Compound & Space group & Case & Theory & Remark & Fermi contact term for ⁶¹Ni [MHz] \\
\hline
wurtzite AlN & - & point defect Ni_Al, charge +1, spin 1, about C3v symmetry, nucleus: Ni with 4 N at 1.89 to 1.93 Å, part of the defect and with the most spin & DD-PBE0 on HSE06 geometries & transition-metal guests' couplings missed their lab check; may be spin-contaminated; much of the isotropic part may be the PAW potential's error; the orbital term is left out, and may be large & 46.0 \\
MgO & Fm-3m & Ni on Mg's site, charge +1, spin 1/2, about D4h symmetry, nucleus: Ni with 6 O at 1.94 to 2.13 Å, part of the defect and with the most spin & DD-PBE0 on HSE06 geometries & transition-metal guests' couplings missed their lab check; much of the isotropic part may be the PAW potential's error; the orbital term is left out, and may be large & 47.4 \\